## In5Ga3Te3Se5 [Cm], -2% uniaxial strain along [010]
PBE+D3(BJ) results
lattice constant a: 34.10 Å
lattice constant b: 3.967 Å
lattice constant c: 7.075 Å
density: 5.524 g/cm³
mean distance to the nearest neighbour: 2.609 Å
shortest distance from Te to its first shell of neighbours: 2.657 Å

## In3Ga2AlN6 (indium gallium aluminum nitride) [P3m1, trigonal], +3% uniaxial strain along [11-20], other dimensions held
PBEsol results
remark: doubtful: the gap is so narrow that the bands may be crossed or inverted
theoretical smallest direct gap: 0.107 eV